First-principles data

According to transition-state theory on r²SCAN+rVV10, RuO4 adsorbed on a full inhibitor layer of bis(dimethylamino)dimethylsilane (bound by SiMe2(NMe2)2 + H* → SiC4H12N* + C2H7N; 0.7 per nm²) on methylated a-SiO2 slab modeling SiOCH, bearing 2.8 Si-CH3 groups and 1.4 OH groups per nm² (1.45 nm² cell) (remark: not checked against measurements; one patch of a glass that a learned potential made; the slab may have a lower form; with estimated vibrations) has an Arrhenius desorption activation energy of the intact molecule at 250 °C of 0.45 eV, a log10 of the pre-exponential factor for molecular desorption in s⁻¹ at 250 °C of 15.4, a log10 of the molecular desorption rate constant in s⁻¹ at 150 °C of 10.0, a log10 of the molecular desorption rate constant in s⁻¹ at 250 °C of 11.1 and a log10 of the molecular desorption rate constant in s⁻¹ at 350 °C of 11.8.